Calculated properties

crystal & case & theory & intrinsic atomic orbital charge on Cu [e] & intrinsic atomic orbital charge on the 8-hydroxyquinolinate ligand [e] & mean intrinsic atomic orbital charge per water ligand [e] & intrinsic atomic orbital charge on the most positive H [e] & spin population on Cu \\
\hline
[Cu(C$_9$H$_6$NO)(H$_2$O)$_4$]⁺ in aqueous solution & octahedral, doublet, ligand bound by 1 phenolic O and 1 ring N; ligand, in any protonation state: 8-hydroxyquinolinate & ωB97M-V/SMD//B3LYP-D4 with no outer waters & 1.40 & -0.65 & 0.06 & 0.437 & 0.74 \\